DFT results

Within HSE06, thortveitite-type Cd2As2O7 [#12] is found to have a theoretical minimum direct energy gap of 4.18 eV and a theoretical SOC-corrected band gap of 3.69 eV.

Within r2SCAN, the (01-18) Ta5Ni8 surface [#166] (no spin) is found to have a surface energy σ of 2.53 J m-2.

Th(HF)(HNO3)15(XeF2)14(NO3)XeF3 [Cm] was studied in r²SCAN+D4, where its net magnetization equals 0.00 μB/atom.

ZrSnO4 [P2/c] was studied in r2SCAN, where its net magnetization equals 0.00 μB/atom.

the (021) CaRhSn2 surface [#63] was studied in r2SCAN, where its surface energy σ equals 0.82 J m-2.

InAsTe3 [#14] was studied in HSE06, where its theoretical minimum direct energy gap equals 1.11 eV and its theoretical SOC-corrected band gap equals 1.00 eV.

K2CuSb [Cmcm] was studied in HSE06, where its theoretical energy band gap equals 1.76 eV.

Within HSE06, Na2Co(CO3)2 [R-3] is found to have a theoretical minimum direct energy gap of 4.80 eV.

Within r2SCAN, the (20-1) surface of Zn16Si16Sb31As [C2] is found to have a surface energy σ of 0.68 J m-2.

Within r2SCAN, CaAl2Se2S2 [#66] is found to have a net magnetization of 0.00 μB/atom.

Within r2SCAN, SrAu2SnS4 [I222] is found to have a D_calc of 5.85 g cm⁻³, a ΔE vs. competing phases of 35 meV/atom and a cohesive energy of the solid of 3.76 eV atom⁻¹.

Within the study of doping limits (r²SCAN, against HSE06's band edges), chalcopyrite ZnSiP2 is found to have a CBM energy minus n-type Fermi-level pinning energy of -0.065 eV and a p-type doping limit above the VBM of -0.07 eV.

Within r²SCAN+rVV10, the (21-2) SiBr2Cl2 surface [#14] is found to have a surface energy σ of 0.10 J m-2.

Within r²SCAN+rVV10, against HSE06's band edges, Sb on Se's site in Mg4ZnSe5 [R3m] is found to have a position of the defect's donor level below E_CBM of 2.10 eV, an acceptor level above the VBM of 1.75 eV and an energy separation between the deepest defect level and the nearest band edge of 1.30 eV.

Within r2SCAN, Ti3W13 [Amm2] is found to have a ΔEf of -0.05 eV atom⁻¹.

Within r²SCANh, In7Ga24TiN32 [#215] is found to have a D_calc of 6.31 g cm⁻³ and a ΔE vs. competing phases of 80 meV/atom.